First-principles data

compound & case & functional & remark & result \\
\hline
a-InGaZnO$_{4}$ & O atom (bonded to 2 In and 1 Ga at 1.80 to 2.12 Å), pristine, quenched model 3 & r²SCAN & such values missed their lab check; a learned potential made the glass & quadrupole coupling C_Q of ¹⁷O 6.27 MHz; field-gradient asymmetry η 0.40 \\
amorphous SiO$_{2}$ bearing 4.1 OH groups per square nanometer & C atom (in C4H12NSi; bonded to N and 3 C) of the adsorbed product of the step O-H* + SiH2(NHtBu)2 → O-SiH2(NHtBu)* + tBuNH2, adsorbed at a surface density of 0.69 × 10¹⁴ per cm² & HSE06 ΔSCF on r2SCAN+rVV10 geometries & its lab check passed, but had no case like this; one small patch, and a learned potential made the glass; the surface is metastable, as it has a lower form; the product may have lower forms & core-level C 1s binding energy (from the vacuum level of the adsorbate-free surface, calibrated to one measured line) 291.65 eV \\